Task: estimate the HSE06 on r2SCAN+rVV10 geometries result for a free-standing (001) film of 6 cation layers cut from polar orthorhombic (Pca21) HfO2 (polar axis c, 1×2 cell, with 2 × (OH⁻ added on the positive face and H⁺ added on the negative face) per 52 Å² cell) (remark: not checked against measurements; sensitive to the arrangement of H; the k-mesh can miss a band edge).
Answer: ionization energy I at the face with positive polarization charge 7.64 eV, ionization energy of the negative polar surface 6.47 eV, Eea (positively polarised face) 2.56 eV, electron affinity (negative polarization face) 1.39 eV and calculated Eg (counting any surface states) 5.07 eV

Task: estimate the CCSD(T)//PBE0-D3(BJ) result for the gas-phase reaction CuCp(NCMe) → CuCp + MeCN (NCMe: acetonitrile).
Answer: bond-breaking enthalpy at 298 K 162.1 kJ mol⁻¹

Q: What does r2SCAN meta-GGA give for a Ga atom (bonded to 4 O; 2.79 Å from the defect) at interstitial H (charge -1; as H on metal; nearest metals In at 1.8 Å, In at 2.0 Å, Ga at 2.8 Å, Zn at 3.3 Å and Zn at 3.4 Å) in amorphous mixed oxide of indium, gallium and zinc in the atomic proportions 4:2:3 (remark: not checked against measurements; a learned potential made the glass; usually not the lowest form at this charge; includes a lasting rearrangement of the glass; without the cell's charged background, about 0.2 eV higher per unit of positive charge; with the core hole its sign may differ)?
A: The Ga 1s XPS binding energy shift (initial-state approximation) referenced to the mean of all Ga sites in the defect-free film is 0.14 eV and the Ga 1s binding energy shift without final-state effects, relative to the same atom in the absence of the defect is -0.02 eV.

Task: estimate the B2GP-PLYP-D3(BJ)//ωB97X-D3(BJ) result for the gas-phase dissociative ionization e⁻ + EtPO3H2 → CH3CH2PO2OH⁺ (rearranged) + H + 2 e⁻ (parent molecule: ethylphosphonic acid) (remark: not checked against measurements).
Answer: minimum energy thermochemically required for the reaction at 0 K 12.10 eV

Task: estimate the rev-vdW-DF2 result for Mg in place of one W atom 3.1 Å below the Si-terminated tetragonal WSi2(112) surface.
Answer: z(Mg) − z(top atoms of clean surface) -3.08 Å, Δr(Mg) relative to the lattice site 0.06 Å, minimum Mg–Si interatomic distance 2.63 Å, minimum Mg–W interatomic distance 3.14 Å, atoms-in-molecules (AIM) charge of magnesium 1.53 e and maximum displacement of the host atoms 0.26 Å

Q: What does LAK on r2SCAN geometries give for an In atom (bonded to 6 O; 3.67 Å from the defect) at interstitial H (charge -1; as a hydroxyl; nearest metals In at 2.2 Å, In at 2.4 Å, In at 2.5 Å, In at 3.0 Å and In at 3.4 Å) in am-In₂O₃ (remark: such values missed their lab check, which had only other elements; a learned potential made the glass; it may ionize in a larger cell; metals trap two of the electrons, and in HSE06 such forms are almost never as stable as charge +1)?
A: The ¹¹⁵In nuclear quadrupole coupling constant (C_Q) is -188 MHz.

Q: What does transition-state theory on optB88-vdW//r2SCAN+rVV10 give for the reaction O-[C3H9Si]* + HfCl4 → O-HfCl3* + [C3H9Si]Cl at a full inhibitor layer of (dimethylamino)trimethylsilane (bound by SiMe3(NMe2) + H* → SiC3H9* + C2H7N; 2.5 per nm²) on amorphous Si2N2O with 1.7 NH2, 3.4 OH and 3.4 NH per nm² (1.18 nm² cell, gas at 10 Pa) (remark: not checked against measurements; its edge-sharing tetrahedra may be unusually reactive; one patch of a glass that a learned potential made; the slab has a lower form; with estimated vibrations)?
A: The log₁₀ of the net reaction rate per surface site (s⁻¹) at 150 °C, side reactions ignored is -18.5, the log₁₀ of the net reaction rate per surface site (s⁻¹) at 250 °C, side reactions ignored is -15.3 and the log₁₀ of the net reaction rate per surface site (s⁻¹) at 350 °C, side reactions ignored is -13.1.

Q: What does ωB97M-V//ωB97X-D3(BJ) give for the metathesis reaction MoO₂Br₂ + SiH₂Cl₂ → MoH(O)₂Br + SiHBrCl₂ in the gas phase?
A: The Eckart-barrier tunneling enhancement factor at the highest saddle point at 100 °C is 1, the Eckart-barrier tunneling enhancement factor at the highest saddle point at 200 °C is 1, the Eckart-barrier tunneling enhancement factor at the highest saddle point at 300 °C is 1 and the Eckart-barrier tunneling enhancement factor at the highest saddle point at 400 °C is 1.

Task: estimate the RPBE result for the fcc Cu(111) / I4/mmm Pt2Si(112) junction (listed from the bottom up, matched at 16:4 surface cells, strained by up to 2.4%, each crystal's close-packed rows turned from the last one's by 10°) (remark: the same calculation in r2SCAN missed its lab check; an idealized interface).
Answer: adhesion work of Pt₂Si atop Cu 1.77 J/m2

Q: What does ωB97X-D3(BJ) give for the formation of RhHCl₄ from RhCl₃ and HCl by gas-phase oxidative addition (remark: a ground state's spin is unsure)?
A: The ΔS_act at 298 K and 1 bar (triplet PES, separated reactants as reference) is -125.8 J/(mol K) and the ΔZPE‡ relative to separated reactants (triplet path) is 1.0 kJ mol⁻¹.

Q: What does harmonic transition-state theory on r2SCAN+rVV10//rev-vdW-DF2 give for the reaction IrH(CO)₄* + O* → IrH(CO)₃* + CO₂* on the Ir(111) surface (remark: the same calculation in rev-vdW-DF2 missed its lab check on barriers; only an estimate, as no saddle converged; a reactant or product has no intact minimum)?
A: The common logarithm of the rate constant of the back reaction in s⁻¹ per site, at 300 °C and unit coverages is 8.0.

Q: What does rev-vdW-DF2//r2SCAN+rVV10 give for the reaction [C2H5O]* + MoO2Cl2 → Cl* + [C2H5O]MoO2Cl at a full inhibitor layer of ethanol (bound by EtOH → C2H5O* + ½ H2; 5.7 per nm²) on bare Ru(0001) (1.57 nm² cell) (remark: not checked against measurements)?
A: The reaction energy from the separated reactants to the adsorbed products is -0.92 eV and the reaction energy from the separated reactants to the separated products is -0.10 eV.

Task: estimate the r2SCAN meta-GGA result for Si-site Fe (Fe_Si) in 4H-silicon carbide (in its lowest form at each charge) (remark: not checked against measurements).
Answer: relaxation volume in charge state 0 2.8 Å^3, formation energy sensitivity to equibiaxial tensile strain in the (001) plane for the defect with charge 0, ∂E_form/∂ε -47 meV/%, lowest slope of formation energy vs. tensile strain among defect orientations, uniaxial stress along [100], charge 0 -31 meV/% and dE_f/dε for uniaxial stress ∥ [100] (ε > 0 in tension, q = 0, max. over orientations) 6 meV/%

Task: estimate the r2SCAN ΔSCF on r2SCAN+rVV10 geometries result for a Mo atom (in Cl3MoO; bonded to O and 3 Cl, and to Ni and Al of the surface) of reacted MoOCl4 (split into Cl3MoO (on Al and Ni) and Cl (on Al and Ni)) on clean (110)-oriented NiAl surface (coverage 1.08 per nm²) (remark: not checked against measurements; other products may be lower; less sure for a transition metal in a compound).
Answer: EB(Mo 3d5/2) + φ(adsorbate-free surface) − EB(Mo 3d5/2 of gaseous MoOCl₄, site bonded to O and 4 Cl) -6.28 eV, initial-state part of the Mo 3d5/2 shift (relative to Mo bonded to O and 4 Cl in gaseous MoOCl4, after adding the adsorbate-free surface's work function) -2.60 eV and final-state (screening) part of the Mo 3d5/2 shift (relative to Mo bonded to O and 4 Cl in gaseous MoOCl4, after adding the adsorbate-free surface's work function) -3.68 eV

Q: What does r2SCAN meta-GGA give for an In atom (with a share of the trapped electrons; neighbours O at 2.10, 2.15, 2.19 and 2.30 Å; nearest metal In at 2.91 Å; 2.0 Å from the defect) at an O vacancy holding one H (charge -1; as H on metal; the missing O was bonded to 3 In and 1 Ga; nearest metals In at 2.0 Å, Ga at 2.1 Å, In at 2.2 Å, In at 2.4 Å and Ga at 3.2 Å) in amorphous In-Ga oxide (In:Ga = 1:1) (remark: not checked against measurements; a learned potential made the glass; it may ionize in a larger cell; metals trap two of the electrons, and in HSE06 such forms are almost never as stable as charge +1; without the cell's charged background, about 0.2 eV higher per unit of positive charge; with the core hole its sign may differ)?
A: The In 1s XPS binding energy shift (initial-state approximation) referenced to the mean of all In sites in the defect-free film is -0.10 eV and the In 1s binding energy shift without final-state effects, relative to the same atom in the absence of the defect is -0.19 eV.

Q: What does r2SCAN+rVV10 give for orthorhombic Pca2_1 ZrO₂:Ce with Ce on 6.25% of cation sites and the dopants put into adjacent cation planes in turn, the planes normal to the polar phase's c axis (stress-free, Zr30Ce2O64 cell, single domain, axis 1 the long one and 3 along the polarization as counted from fluorite) (remark: not checked against measurements)?
A: The second-order elastic constant C44 is 85 GPa, the second-order elastic constant C55 is 84 GPa and the second-order elastic constant C66 is 119 GPa.